- RaAs2O6 in P-31m: GGA-PBEsol directional harmonic mean hole mass ⟨1/m_h*⟩⁻¹ 2.125 m₀, G_H 53.98 GPa, Young's modulus E in the Hill approximation 139.5 GPa, elastic tensor component C11 238.2 GPa, elastic tensor component C12 91.04 GPa
- MgTiN2 in R-3m, at 4.5 GPa: HSE calculated lowest direct bandgap 2.618 eV
- YPd2Al in P63/mmc, +1.12% shear strain between [11-20] and [1-100]: r²SCAN calculated energy band gap 0.00 eV
- BaSrNb2O6 in Fm-3m, at 5 GPa: HSE density of states N(E) averaged over approximately E_F ± 0.2 eV 0.199 states/eV per atom
- Ga2SeS in R3m: SCAN+rVV10 (remark: doubtful: it relaxed to a cell whose proportions differ from the given one's by over 8%) formation energy from the elements -0.36 eV atom⁻¹
- Hf3S3Se2Te in P3m1: RPA@r2SCAN (remark: doubtful: it includes the strain energy of another functional's geometry) formation energy from the elements -1.54 eV atom⁻¹
- YIr2Zn in R3m: HSE (remark: without LO-TO splitting) highest Γ-point phonon frequency 226 cm-1
- NbSi5Mo2Ru4 in I4/mmm: HSE density of states N(E) averaged over approximately E_F ± 0.4 eV 0.369 states/eV per atom